Computed values

Crystal	Functional	Remark	Result
crystalline HfMo/amorphous ZrO2, interfacial oxygen 4.5 nm⁻²	r2SCAN	a learned potential made the glass; this method failed its lab check	effective work function 3.415 eV
crystalline MoWN2/amorphous ZrO2, interfacial oxygen 7 nm⁻²	r2SCAN	a learned potential made the glass; this method failed its lab check	effective work function 4.372 eV
Ru3Fe/amorphous SiO2	r2SCAN	a learned potential made the glass	effective work function 4.527 eV; work function of the parted electrode 4.616 eV; unrelaxed work of separation 1.004 J/m²
crystalline NbYC2/amorphous HfSiO4	r2SCAN	a learned potential made the glass; this method failed its lab check	effective work function 3.866 eV
LuTa on amorphous Al2O3	r2SCAN	a learned potential made the glass; this method failed a lab check: effective work function on HfO₂	effective work function 3.565 eV
crystalline Ta3YN4 on amorphous HfO2 with 2 O/nm² between them	r2SCAN	a learned potential made the glass; this method failed its lab check	effective work function 3.683 eV
Cd3Pd on amorphous ZrO2	r2SCAN	a learned potential made the glass; this method failed a lab check: effective work function on HfO₂	effective work function 3.973 eV
crystalline Hf3Pd/amorphous Al2O3	r2SCAN	a learned potential made the glass; this method failed its lab check	effective work function 3.833 eV